* Ag2CdSiSeS3 [Cm]: DFT (r2SCAN) n-type DOS effective mass 0.20 m_0, effective conduction band density of states (300 K) 2.3e+18 per cm³, CB1–CB2 separation 1.58 eV, effective mass of holes 1.1 m_0, DOS effective mass m*_DOS (holes) 2.7 m_0, valence band effective density of states N_v at 300 K 1.1e+20 per cm³
* FeMo6Se8 [P1]: DFT (r2SCAN) n-type DOS effective mass 6.2 m_0, effective conduction band density of states (300 K) 3.9e+20 per cm³, separation between the lowest conduction band and the next one of the same spin 0.16 eV, effective mass of holes 2.3 m_0, DOS effective mass m*_DOS (holes) 3.3 m_0, valence band effective density of states N_v at 300 K 1.5e+20 per cm³
* KHg2MnCl8 [P-1]: r2SCAN+U+rVV10 n-type DOS effective mass 8.3 m_0, effective conduction band density of states (300 K) 6e+20 per cm³, separation between the lowest conduction band and the next one of the same spin 1.36 eV, effective mass of holes 7.2 m_0, DOS effective mass m*_DOS (holes) 7.6 m_0, valence band effective density of states N_v at 300 K 5.2e+20 per cm³
* Cu(H3PO4)2(H2PO4)2 [P-1]: r2SCAN+rVV10 n-type DOS effective mass 18 m_0, effective conduction band density of states (300 K) 1.9e+21 per cm³, separation between the lowest conduction band and the next one of the same spin 3.57 eV, DOS effective mass m*_DOS (holes) 19 m_0, valence band effective density of states N_v at 300 K 2e+21 per cm³, valence-band separation E_v1 − E_v2 within the VBM spin channel 0.15 eV
* RbInHfF6 [P-31c]: DFT (r2SCAN) n-type DOS effective mass 1.2 m_0, effective conduction band density of states (300 K) 3.5e+19 per cm³, CB1–CB2 separation 2.08 eV, effective mass of holes 1.2 m_0, DOS effective mass m*_DOS (holes) 1.5 m_0, valence band effective density of states N_v at 300 K 4.7e+19 per cm³
* ordered Cs0.6Li0.4Br [Imm2]: r2SCAN+rVV10 n-type DOS effective mass 0.34 m_0, effective conduction band density of states (300 K) 4.9e+18 per cm³, CB1–CB2 separation 0.24 eV, effective mass of holes 1.6 m_0, DOS effective mass m*_DOS (holes) 1.8 m_0, valence band effective density of states N_v at 300 K 6.2e+19 per cm³
* γ-Zn3(PO4)2 [P21/c]: DFT (r2SCAN) n-type DOS effective mass 0.44 m_0, effective conduction band density of states (300 K) 7.4e+18 per cm³, CB1–CB2 separation 2.15 eV, effective mass of holes 2.8 m_0, DOS effective mass m*_DOS (holes) 3.3 m_0, valence band effective density of states N_v at 300 K 1.5e+20 per cm³
* RbPbPdF6 [Imma]: DFT (r2SCAN) n-type DOS effective mass 3.7 m_0, effective conduction band density of states (300 K) 1.8e+20 per cm³, separation between the lowest conduction band and the next one of the same spin 0.04 eV, effective mass of holes 2.1 m_0, DOS effective mass m*_DOS (holes) 3.2 m_0, valence band effective density of states N_v at 300 K 1.4e+20 per cm³